crystal; symmetry; system; theory; remark; result; experiment
BiSeI; P21/m; sheet, 2 layers; HSE06+D3; -; calculated band gap 2.06 eV; bulk BiSeI (Pnma): optical gap 1.28 eV (optical absorption)
HfNbWC3; P3m1; (11-20) slab, film 6.3 angstroms in thickness; r2SCAN+D3(BJ); -; work function 3.78 eV; -
GaTaO4; Pbcn; (010) slab, film 5.8 angstroms in thickness; HSE; -; ionization energy 8.62 eV; -
Ta2Nb5; -; (0001)-cut slab, thickness ≈ 13 Å, indexed as {111} in the underlying cubic cell, Mo substituted for the outermost Ta; MS-B86bl; -; density of states within about 0.2 eV of the Fermi level 1.150 states/eV per atom; -
AuGaSe2; I-42m; (101) slab, film 5.1 angstroms in thickness; r²SCAN; -; ionization energy 6.00 eV; -
Sc3Pd2Cu; P-3m1; -; MACE-MPA-0 (machine-learned potential); -; "shear modulus (Hill average) 36.37 GPa; Young's modulus (Hill average) 96.10 GPa; elastic constant C11 140.4 GPa; elastic constant C12 65.75 GPa; elastic constant C13 62.44 GPa; elastic constant C33 143.2 GPa"; -
Hf4TaNbSe6Te6; P1; -; rVV10; -; formation energy -0.82 eV/atom; -
Zr2AgAuZn4; Amm2; -; r²SCAN; -; "density of states within about 0.4 eV of the Fermi level 0.456 states/eV per atom; energy of mixing from ZrAuZn2 and ZrAgZn2 in the Cmcm structure 2.599 meV/atom"; -
Na4InBr5; I4/m; -; GGA-PBEsol; -; "hole mass (harmonic mean over directions) 0.490 m_e; shear modulus (Hill average) 9.92 GPa; Young's modulus (Hill average) 25.71 GPa; elastic constant C11 40.13 GPa; elastic constant C12 14.06 GPa"; -
ordered PbS0.5Se0.5; Fmmm; (010) slab, film 15.0 angstroms in thickness; BEEF-vdW; doubtful: it includes the strain energy of another functional's geometry; surface energy 0.26 J/m2; -
MoSi2-type Ti2Pd; I4/mmm; Ti-site Ag (Ag_Ti), 1 of 18 replaced; r2SCAN+D3(BJ)+SOC; -; density of states within about 0.4 eV of the Fermi level 0.825 states/eV per atom; -
BiSbSeTe2; -; free-standing 2D crystal; r2SCAN+rVV10; doubtful; ionization energy 5.31 eV; -
TaAu5; Amm2; Ta-site Mo (Mo_Ta), 1 of 6 replaced; HISS; -; density of states within about 0.4 eV of the Fermi level 0.384 states/eV per atom; -
VCrFe; P4/nmm; (100) slab, film 7.1 angstroms in thickness; GGA-PBEsol; doubtful; work function 4.06 eV; -
Zr2ZnSi; C2; -; r²SCAN; -; "lattice constant a 3.841 Å; lattice constant b 10.14 Å; lattice constant c 3.778 Å"; -
gray tin (tin); -; Re at a substitutional site, 1 in every 32 substituted; AM05; doubtful: it includes the strain energy of another functional's geometry; substitution energy 3.99 eV; -
Ni2SiO4; Fd-3m; -; r2SCAN0; -; net magnetic moment 0.57 μB/atom; -
ZrTaSi; -; (001) film, about 7 Å thick (on the ordered crystal's own axes), with Hf for the outermost Zr; r²SCAN; -; calculated band gap 0.00 eV; -
V2GaC; P63/mmc; (11-20) surface, 7.3 Å film; r2SCAN+SOC; -; calculated band gap 0.00 eV; -
PdNi; -; (11-20)-cut slab, thickness t ≈ 8 Å; GAM; -; net magnetic moment 0.52 μB/atom; -
InAl5N3As3; Cm; Ge substituting for As (site 2 of 3), 1 in 9; PET-OMat-S (machine-learned potential); -; substitution energy 1.22 eV; -
Pb2CdSnSe4; R3m; (11-20) slab, film 10.5 angstroms in thickness; LDA; -; ionization energy 5.02 eV; -
InAl5P6; C222; neutral In interstitial, 24-atom cell, from the pure elements; revTPSS; doubtful: it includes the strain energy of another functional's geometry; formation energy 3.96 eV; -
TaNbWRu; F-43m; (110) surface, 4.5 Å film; TASK; -; density of states within about 0.2 eV of the Fermi level 0.981 states/eV per atom; -